Simulation summary

Compound; Symmetry; Functional; Result
intermetallic Ba2MgAg2; #127; r2SCAN; "400–700 nm absorption cross section per volume of a sphere in water in the small-particle limit 35 μm²/μm³; 700–1350 nm absorption cross section per volume of a sphere in water in the small-particle limit 7.4 μm²/μm³"
rubidium chromium sulfide (Rb4CrS4); #137; r²SCAN+rVV10; "effective density of states in the valence band at room temperature 8.6e+19 cm⁻³; ΔE to next VB (same spin) 0.03 eV; absolute VBM↑–VBM↓ separation 0.83 eV"
Ca2Mg5Au3; Cmc21; r2SCAN; "elastic tensor component C11 71.6 GPa; elastic tensor component C12 49.3 GPa; elastic tensor component C13 47.5 GPa; elastic tensor component C22 78.4 GPa; elastic tensor component C23 36.6 GPa; elastic tensor component C33 67.5 GPa"
cesium protactinium uranium oxide (Cs2Pa3UO12); #166; r2SCAN; "EFG Vzz (Cs) 0.27 ×10²¹ V/m²; EFG asymmetry parameter η at the Cs site 0.00; Cs quadrupolar coupling magnitude 0.023 MHz; frequency of the uppermost Cs NQR line 0.005 MHz"
cerium iridium silicide (CeIr3Si2); #191; r2SCAN; "Ir–Si nearest-neighbor distance 2.44 Å; Ce–Si nearest-neighbor distance 3.23 Å"
Cu5Zn7In; Imm2; r2SCAN; "imaginary part of the interband dielectric function at 0.5 eV 79; imaginary part of the interband dielectric function at 0.75 eV 112; imaginary part of the interband dielectric function at 1 eV 96; imaginary part of the interband dielectric function at 1.25 eV 91; imaginary part of the interband dielectric function at 1.5 eV 59; imaginary part of the interband dielectric function at 2 eV 24"
Ni4Rh3; C2/m; r2SCAN; "saturation magnetic polarisation Js 0.84 T; spin polarisation at the Fermi level -52 %"
Ca2TeS; #194; r²SCAN+rVV10; E_f -2.14 eV/atom
intermetallic TiPt8Cu2; #12; r2SCAN; "Bader volume averaged over Ti sites 8.5 Å^3; Bader volume averaged over Pt sites 16.5 Å^3; Bader volume averaged over Cu sites 10.5 Å^3"
CsCl-type TmMg; -; r2SCAN; "imaginary part of the interband dielectric function at 0.5 eV 20; imaginary part of the interband dielectric function at 0.75 eV 19; imaginary part of the interband dielectric function at 1 eV 15; imaginary part of the interband dielectric function at 1.25 eV 21; imaginary part of the interband dielectric function at 1.5 eV 25; imaginary part of the interband dielectric function at 2 eV 16"
intermetallic YMg4Ag2; #65; r2SCAN; "Bader volume averaged over Y sites 18.9 Å^3; Bader volume averaged over Mg sites 13.6 Å^3; Bader volume averaged over Ag sites 41.3 Å^3"
LiScIn4S8; R3m; r²SCAN shifted to the HSE06 gap; "ordinary refractive index at 589 nm 2.71; index of refraction along c at a wavelength of 589 nm 2.74"